Computed values

When AgCuAl4 (space group P4/mcc) is calculated with rev-vdW-DF2, the mean atomic volume is 16 Å³/atom.
We ran r2SCAN on Ga2InSb2 (space group P-3m1) and found that its mass per unit volume is 6.007 g/cm³, its mean nearest-neighbour distance is 2.893 Å, its lattice parameter a is 4.609 Å, its length of lattice vector c is 7.480 Å and its average nearest-neighbor distance at the 7-coordinate Ga site is 3.025 Å.
When cubic Pt7Sn (space group Fm-3m) is calculated with LAK, the heat of formation is -0.2 eV atom⁻¹.
We ran TPSS on tetragonal Ta2Co (space group I4/mcm) (remark: doubtful: it includes the strain energy of another functional's geometry) and found that its heat of formation is -0.2 eV atom⁻¹.